Computed values

Q: What does r²SCAN+rVV10 give for a free-standing (111) slab of polar orthorhombic (Pca21) HfO2 with 3 cation layers (polarization along c, 1 OH⁻ adsorbed on the positive surface and 1 H⁺ on the negative surface per 45 Å² cell) (remark: not checked against measurements)?
A: The mean bond length of O bound to 2 cations (at the polarization's positive face) is 2.02 Å, the mean Bader charge of O bound to 2 cations (at the polarization's positive face) is -1.28 e, the mean bond length of O bound to 3 cations (at the polarization's positive face) is 2.16 Å, the mean Bader charge of O bound to 3 cations (at the polarization's positive face) is -1.33 e, the mean bond length of O bound to 4 cations (at the polarization's positive face) is 2.18 Å and the mean Bader charge of O bound to 4 cations (at the polarization's positive face) is -1.34 e.

Task: estimate the r²SCAN+rVV10//rev-vdW-DF2 result for the dissociation of Al(N(CH3)2)3Cl* into Al(N(CH3)2)3* and Cl* on Al-terminated θ-CuAl2(001) (remark: this method puts whole depositions too far uphill).
Answer: reaction energy (each species adsorbed separately) 0.40 eV